DFT results

| compound | space group | case | theory | result |
|---|---|---|---|---|
| SiGe | C2/m | +0.75% biaxial strain in the (100) plane | DFT (PBEsol) | hole effective mass mh* harmonically averaged over directions 0.118 m0 |
| PbTiCl6 | R3 | - | PET-OMat-S+D3(BJ) (machine-learned potential) | shear modulus (VRH average) 5.79 GPa; modulus of elasticity (Hill average) 15.19 GPa; elastic stiffness coefficient c11 25.73 GPa; elastic stiffness coefficient c12 16.14 GPa; elastic stiffness coefficient c13 5.67 GPa; elastic stiffness coefficient c33 19.63 GPa |